DFT results

When Zr-site Nb in B2 K2 O6 Zr1 (space group R-3m, rhombohedral) (in the growth regime where the defect forms most readily) is calculated with r²SCAN with HSE06 band edges, the formation energy with the Fermi level at midgap is -0.18 eV.
We ran r²SCAN with HSE06 band edges on Nb-site W in Al1 Nb1 O6 Sr2 (space group Fm-3m, cubic) (in the growth regime where the defect forms most readily) (remark: further charges may be stable) and found that its formation energy with the Fermi level at midgap is -1.04 eV.
When O on Cl's site in C11H16Cl3N5Pd (space group P-1) (site 2i at 0.05 0.89 0.79, in equilibrium with the phases into which the crystal would decompose) is calculated with r²SCAN+rVV10 with HSE06 band edges, the formation energy with the Fermi level at midgap is 0.21 eV.
When Ge-site As in Ge1 O5 Sr3 (space group P4/ncc, tetragonal) (in the growth regime where the defect forms most readily) is calculated with r²SCAN with HSE06 band edges, the formation energy with the Fermi level at midgap is 0.15 eV.
We ran r²SCAN with HSE06 band edges on Ti-site Hf in tetragonal BaTiO3 (space group P4mm, tetragonal) (in the growth regime where the defect forms most readily) (remark: By its imaginary polar vibration the perfect crystal would distort at 0 K, and these numbers are for the undistorted form) and found that its formation energy with the Fermi level at midgap is 0.18 eV.
When U-site vanadium in Cs2 O9 P2 U1 (space group Pmmn, orthorhombic) (in the growth regime where the defect forms most readily) is calculated with r²SCAN with HSE06 band edges, the formation energy with the Fermi level at midgap is 1.87 eV.
We ran r²SCAN with HSE06 band edges on Ti-site Al in tausonite (SrTiO3) (in the growth regime where the defect forms most readily) (remark: further charges may be stable; The perfect crystal gains by a distortion that a defect or a carrier set off in another calculation, so it is probably unstable at 0 K, and these numbers are for the undistorted form) and found that its formation energy with the Fermi level at midgap is -0.10 eV.
When antisite Ba on the Sn sublattice in K2NiF4-type Ba2SnO4 (in the growth regime where the defect forms most readily) is calculated with r²SCAN with HSE06 band edges, the formation energy with the Fermi level at midgap is 3.09 eV.
When antisite Sn on the Zn sublattice in F6 Sn1 Zn1 (space group R-3, rhombohedral) (in the growth regime where the defect forms most readily) is calculated with r²SCAN with HSE06 band edges (remark: further charges may be stable), the formation energy with the Fermi level at midgap is -1.40 eV.
We ran r²SCAN with HSE06 band edges on interstitial Ge in BaGe4O9 (space group P321) (in the growth that favours it most) (remark: The perfect crystal gains by a distortion that a defect or a carrier set off in another calculation, so it is probably unstable at 0 K, and these numbers are for the undistorted form) and found that its formation energy with the Fermi level at midgap is 1.07 eV.
We ran r²SCAN with HSE06 band edges on Hf on Si's site in SrHfSi3O9 (space group P-6c2) (in the growth that favours it most) and found that its formation energy with the Fermi level at midgap is 2.65 eV.
We ran r²SCAN with HSE06 band edges on Ba-site La in brownmillerite Ba2In2O5 (in the growth regime where the defect forms most readily) (remark: further charges may be stable) and found that its formation energy with the Fermi level at midgap is -0.62 eV.
We ran r²SCAN+rVV10 with HSE06 band edges on vanadium-site Cr in O5 V2 (space group Pnma, orthorhombic) (4c position, (x, y, z) = (0.37, 0.25, 0.02), μi fixed by equilibrium with the crystal's decomposition products) (remark: further charges may be stable) and found that its formation energy with the Fermi level at midgap is 0.87 eV.
When Nb-site Tb in β-NbON (in equilibrium with the competing phases the host would decompose into) is calculated with r²SCAN with HSE06 band edges, the formation energy with the Fermi level at midgap is 5.15 eV.
When interstitial F in DyOF (space group R-3m) (in the growth that favours it most) is calculated with r²SCAN with HSE06 band edges, the formation energy with the Fermi level at midgap is 0.27 eV.
We ran r²SCAN with HSE06 band edges on La on Ba's site in Ba2TmNbO6 (space group Fm-3m) (in the growth that favours it most) (remark: further charges may be stable) and found that its formation energy with the Fermi level at midgap is -0.98 eV.